Calculated properties

Task: estimate the DFT (LDA) result for orthorhombic Ag1 Cs1 O2 (space group Pmmm, No. 47).
Answer: direction-averaged hole mass mh (harmonic mean) 1.672 mₑ

Q: What does DFT (LDA) give for orthorhombic O1 Pb2 S1 (space group Pmc21, No. 26)?
A: The direction-averaged hole mass mh (harmonic mean) is 0.487 mₑ and the maximum phonon frequency at Γ (simulation cell) is 418.1 cm⁻¹.

Task: estimate the rev-vdW-DF2 result for K2CdSiS3Te (space group Cm) (remark: doubtful).
Answer: direction-averaged hole mass mh (harmonic mean) 1.064 mₑ

Task: estimate the TASK result for Cs2SrMnI4Br2 (space group I4/mmm).
Answer: direction-averaged hole mass mh (harmonic mean) 0.905 mₑ and largest atomic spin magnetic moment 4.544 Bohr magnetons

Q: What does DFT-PBEsol give for tetragonal Al1 Cu1 S4 Zn2 (space group I-4, No. 82)?
A: The direction-averaged hole mass mh (harmonic mean) is 0.534 mₑ, the Hill-averaged shear modulus GH is 35.25 GPa, the Hill-averaged Young's modulus is 92.86 GPa, the C11 is 113.6 GPa and the C12 is 70.77 GPa.

Q: What does DFT (r2SCAN) give for LiAgGa2Se4 (space group I-4)?
A: The direction-averaged hole mass mh (harmonic mean) is 0.481 mₑ, the maximum phonon frequency at Γ (simulation cell) is 325.8 cm⁻¹ and the E_mix (ref. AgGaSe2 and LiGaSe2, both I-42d) is -1.049 meV per atom.

Q: What does mTASK give for Al2NP (space group Pmc21)?
A: The direction-averaged hole mass mh (harmonic mean) is 0.440 mₑ.

Task: estimate the rMGGAC result for monoclinic As1 K2 Mg2 P1 (space group P21/m, No. 11) (2 + 2 superlattice) (remark: doubtful).
Answer: direction-averaged hole mass mh (harmonic mean) 0.816 mₑ

Task: estimate the DFT-PBEsol result for orthorhombic Fe1 Ga12 Ru3 (space group Amm2, No. 38) (remark: doubtful: the gap is so narrow that the bands may be inverted).
Answer: direction-averaged hole mass mh (harmonic mean) 0.375 mₑ

Q: What does BLYP give for Sb2O2S (space group Pnnm)?
A: The direction-averaged hole mass mh (harmonic mean) is 0.734 mₑ.

Q: What does DFT-PBEsol give for cubic Ga1 Li1 Pd1 Ti1 (space group F-43m, No. 216)?
A: The direction-averaged hole mass mh (harmonic mean) is 1.039 mₑ, the Hill-averaged shear modulus GH is 68.87 GPa, the Hill-averaged Young's modulus is 175.6 GPa, the C11 is 173.6 GPa and the C12 is 108.1 GPa.

Task: estimate the r²SCAN+D3(BJ)-ATM result for monoclinic Cd2 Mg1 Te6 Zn3 (space group Cm, No. 8).
Answer: direction-averaged hole mass mh (harmonic mean) 0.272 mₑ

Q: What does EV93 give for RbNaCdTe2 (space group I-4m2)?
A: The direction-averaged hole mass mh (harmonic mean) is 0.536 mₑ.

Q: What does rMGGAC give for Ba3Bi2O5Se (space group P4/mmm)?
A: The direction-averaged hole mass mh (harmonic mean) is 0.209 mₑ.

Q: What does DFT-PBEsol give for trigonal Al3 As2 Sb1 (space group P3m1, No. 156)?
A: The direction-averaged hole mass mh (harmonic mean) is 0.225 mₑ, the Hill-averaged shear modulus GH is 34.82 GPa, the Hill-averaged Young's modulus is 88.46 GPa, the C11 is 116.4 GPa and the C12 is 40.15 GPa.

Q: What does DFT (LDA) give for MgPb2SnSe4 (space group C2/m) (remark: doubtful: the gap is so narrow that the bands may be inverted)?
A: The direction-averaged hole mass mh (harmonic mean) is 0.160 mₑ.

Task: estimate the DFT-PBEsol result for tetragonal Au1 K1 S2 (space group P4/mbm, No. 127).
Answer: direction-averaged hole mass mh (harmonic mean) 2.150 mₑ, Hill-averaged shear modulus GH 13.10 GPa, Hill-averaged Young's modulus 33.90 GPa, C11 37.22 GPa and C12 14.88 GPa

Q: What does DFT (LDA) give for monoclinic Cs2 Mg2 S4 Sr1 (space group C2/m, No. 12) (remark: doubtful)?
A: The direction-averaged hole mass mh (harmonic mean) is 0.970 mₑ.

Q: What does r²SCAN+rVV10 give for trigonal Ge1 In1 Sb1 Se1 (space group P3m1, No. 156)?
A: The direction-averaged hole mass mh (harmonic mean) is 0.190 mₑ.

Task: estimate the vdW-DF3-opt2 result for Cd3HgS3Se (space group Pm) (remark: doubtful: the gap is so narrow that the bands may be inverted).
Answer: direction-averaged hole mass mh (harmonic mean) 0.094 mₑ

Task: estimate the PBEsol+U result for Mg2Ga2O5 (space group R3m) (remark: doubtful).
Answer: direction-averaged hole mass mh (harmonic mean) 3.026 mₑ

Task: estimate the DFT-PBEsol result for tetragonal Ag2 Be1 Se4 Ti1 (space group I-4, No. 82) (remark: doubtful).
Answer: direction-averaged hole mass mh (harmonic mean) 1.103 mₑ

Q: What does DFT-PBEsol give for orthorhombic Hg1 P2 (space group Pna21, No. 33)?
A: The direction-averaged hole mass mh (harmonic mean) is 0.422 mₑ, the Hill-averaged shear modulus GH is 32.50 GPa, the Hill-averaged Young's modulus is 83.73 GPa, the ν (Hill average) is 0.288 and the polycrystalline longitudinal sound velocity is 4.116 km s⁻¹.

Task: estimate the SCAN+rVV10 result for tetragonal Ba1 Bi1 F1 Sr1 (space group P4/nmm, No. 129).
Answer: direction-averaged hole mass mh (harmonic mean) 0.636 mₑ